Calculated properties

crystal & symmetry & system & theory & remark & result \\
\hline
barium zirconium oxide BaZrO$_{3}$ & Imma & Bi incorporated on the Zr sublattice (BiZr), sublattice concentration 1/8 & BLYP & doubtful & total magnetic moment per cell 0.111 μ_B; maximum site-projected spin moment 0.015 μ_B \\
cubic perovskite TiSrO$_{3}$ & - & Mo incorporated on the Ti sublattice (MoTi), sublattice concentration 1/8 & TM & doubtful: the moment doesn't fit the electron count, so bands are partly filled on this k-mesh & total magnetic moment per cell 1.331 μ_B; maximum site-projected spin moment 0.788 μ_B \\
Sr8Bi4OF2 & I4/mmm & Ge substituting for Bi (14-fold site), 1 in 8 & PBEsol & doubtful & total magnetic moment per cell 0.300 μ_B; maximum site-projected spin moment 0.097 μ_B \\
Sr3VSi2O8 & P-3m1 & neutral Sr vacancy (6-fold site), 42-atom cell & PBEsol & - & total magnetic moment per cell 7 μ_B; maximum site-projected spin moment 2.046 μ_B \\
CaP2N4 & Cc & neutral Ca vacancy, 28-atom cell & r2SCAN & doubtful & total magnetic moment per cell 0.446 μ_B; maximum site-projected spin moment 0.204 μ_B \\
akimotoite (MgSiO$_{3}$) & - & Fe incorporated on the Si sublattice (FeSi), 12.5% Fe doping & r2SCAN & doubtful: the run may have ended in a false, metastable or unconverged electronic or spin state & total magnetic moment per cell 4 μ_B; maximum site-projected spin moment 3.364 μ_B \\
ordered W$_{0.5}$Mo$_{0.5}$SSe & P3m1 & Sb incorporated on the Se sublattice (SbSe) (next to 3 Mo), sublattice concentration 1/8 & r2SCAN+D3(BJ) & doubtful: the moment doesn't fit the electron count, so bands are partly filled on this k-mesh & total magnetic moment per cell 0.813 μ_B; maximum site-projected spin moment 0.111 μ_B \\
Li2RhO2F & P-3m1 & neutral Li vacancy, 54-atom cell & GAM & - & total magnetic moment per cell 1 μ_B; maximum site-projected spin moment 0.108 μ_B \\
A-type Y2O3 & P-3m1 & As substituting for O (4-fold site), 11.1% As & WC & - & total magnetic moment per cell 0.999 μ_B; maximum site-projected spin moment 0.208 μ_B \\
radium zirconium oxide Ra$_{2}$ZrO$_{4}$ & I4/mmm & neutral Zr vacancy (VZr), 35-atom supercell & r2SCAN+D3(BJ) & - & total magnetic moment per cell 4 μ_B; maximum site-projected spin moment 0.814 μ_B \\
tetragonal spinel GeCu$_{2}$O$_{4}$ & - & Cr incorporated on the Cu sublattice (CrCu), sublattice concentration 1/8 & PBEsol & doubtful: it relaxed to a cell whose proportions differ from the given one's by over 8% & total magnetic moment per cell 2.356 μ_B; maximum site-projected spin moment 2.438 μ_B \\
GeSb$_{2}$Te$_{4}$ & R3m & Pd incorporated on the Ge sublattice (PdGe), sublattice concentration 1/7 & PBEsol & - & total magnetic moment per cell 0.001 μ_B; maximum site-projected spin moment 0.000 μ_B \\
CsTaP2O8 & C2/m & neutral Cs vacancy, 48-atom cell & r2SCAN & doubtful & total magnetic moment per cell 1 μ_B \\
radium gold indium oxide Ra$_{2}$AuInO$_{4}$ & P4/mmm & Pb incorporated on the Au sublattice (PbAu), sublattice concentration 1/4 & PBEsol & doubtful & total magnetic moment per cell 0.333 μ_B; maximum site-projected spin moment 0.065 μ_B \\
potassium ruthenium bromide K$_{2}$RuBr$_{6}$ & C2/m & neutral interstitial H (H$_{\mathrm{i}}$), 36-atom supercell & r2SCAN+rVV10 & - & total magnetic moment per cell 7 μ_B; maximum site-projected spin moment 1.487 μ_B \\
AuK$_{5}$O$_{2}$Te & P4/mmm & Mg incorporated on the Au sublattice (MgAu), sublattice concentration 1/4 & r2SCAN & - & total magnetic moment per cell 1 μ_B; maximum site-projected spin moment 0.027 μ_B \\
Rb2AgCoCl6 & Fm-3m & Au substituting for Co, 1 in 4 & AM05 & doubtful: the moment doesn't fit the electron count, so bands are partly filled on this k-mesh & total magnetic moment per cell 7.365 μ_B; maximum site-projected spin moment 2.117 μ_B \\
A-site-ordered spinel Cr$_{4}$GaCuS$_{8}$ & - & neutral interstitial Cr (Cr$_{\mathrm{i}}$), 28-atom supercell & Hartree-Fock & not the ground state & total magnetic moment per cell 30 μ_B; maximum site-projected spin moment 3.836 μ_B \\
molybdenum vanadium platinum selenide MoVPt$_{2}$Se$_{8}$ & P2 & neutral Pt vacancy (Vac$_{\mathrm{Pt}}$) (site 1 of 2), 24-atom supercell & r2SCAN+rVV10 & - & total magnetic moment per cell 0.004 μ_B; maximum site-projected spin moment 0.478 μ_B \\
spinel Ga$_{2}$ZnO$_{4}$ & Fd-3m & Re incorporated on the Ga sublattice (ReGa), 6.25% Re doping & PBEsol & doubtful: the moment doesn't fit the electron count, so bands are partly filled on this k-mesh & total magnetic moment per cell 2.518 μ_B; maximum site-projected spin moment 1.447 μ_B \\
ordered Mg$_{0.375}$Cd$_{0.375}$Zn$_{0.25}$O & Amm2 & neutral Mg vacancy (VMg) (site 2 of 3), 32-atom supercell & LC-ωPBE & - & total magnetic moment per cell 2 μ_B \\
cadmium mercury zinc sulfide CdHgZnS$_{3}$ & P3m1 & neutral interstitial F (F$_{\mathrm{i}}$), 24-atom supercell & r2SCAN+D3(BJ) & doubtful & total magnetic moment per cell 0.468 μ_B; maximum site-projected spin moment 0.041 μ_B \\
thallium tin chloride TlSnCl$_{3}$ & R-3 & Ga incorporated on the Sn sublattice (GaSn), sublattice concentration 1/6 & r2SCAN+rVV10 & - & total magnetic moment per cell 1 μ_B; maximum site-projected spin moment 0.408 μ_B \\
zinc indium sulfide Zn$_{2}$In$_{2}$S$_{5}$ & R3m & P incorporated on the S sublattice (PS) (next to 1 Zn), sublattice concentration 1/20 & BEEF-vdW & doubtful: the moment doesn't fit the electron count, so bands are partly filled on this k-mesh & total magnetic moment per cell 0.557 μ_B; maximum site-projected spin moment 0.119 μ_B \\